{"compound": "LiGaO2", "space_group": "Pna21", "system": "-0.5% uniaxial strain along [010]", "method": "MACE-MPA-0+D3(BJ) (machine-learned potential)", "E(ε) − E(0) [meV per atom]": 0.094, "uniaxial tensile stress (negative in compression) [GPa]": -0.553}
{"compound": "CdZn4S5", "space_group": "P3m1", "system": "+2% biaxial strain in (0001), no Poisson relaxation", "method": "Stillinger-Weber (force field)", "E(ε) − E(0) [meV per atom]": 9.684, "mean in-plane stress σ_∥ (positive = tensile) [GPa]": 3.723}
{"compound": "Ba2ZrTiO6", "space_group": "P4/mmm", "system": "-0.75% uniaxial deformation along [110]", "method": "GGA-PBEsol", "E(ε) − E(0) [meV per atom]": 0.656, "uniaxial tensile stress (negative in compression) [GPa]": -1.954}
{"compound": "In2GaAl3N6", "space_group": "Cm", "system": "+2.4% uniaxial deformation along [100]", "method": "PET-MAD-S 1.6+D3(BJ) (machine-learned potential)", "E(ε) − E(0) [meV per atom]": 5.413, "uniaxial tensile stress (negative in compression) [GPa]": 5.978}
{"compound": "wurtzite AlN", "space_group": "P63mc", "system": "-0.8% biaxial strain in the (10-10) plane", "method": "DFT-LDA", "E(ε) − E(0) [meV per atom]": 1.757, "mean in-plane stress σ_∥ (positive = tensile) [GPa]": -3.389}
{"compound": "Sr2NbTiO6", "space_group": "P4/mmm", "system": "-0.8% uniaxial deformation along [001]", "method": "PET-MAD-S 1.6 (machine-learned potential)", "E(ε) − E(0) [meV per atom]": 0.782, "uniaxial tensile stress (negative in compression) [GPa]": -2.485}
{"compound": "HfZrTi2O8", "space_group": "P-4m2", "system": "-0.8% isotropic strain within the (110) plane", "method": "AM05", "E(ε) − E(0) [meV per atom]": 0.907, "mean in-plane stress σ_∥ (positive = tensile) [GPa]": -1.454}
{"compound": "CdTiN2", "space_group": "R-3m", "system": "-0.8% isotropic strain within the (0001) plane", "method": "GGA-PBEsol", "E(ε) − E(0) [meV per atom]": 1.990, "mean in-plane stress σ_∥ (positive = tensile) [GPa]": -3.499}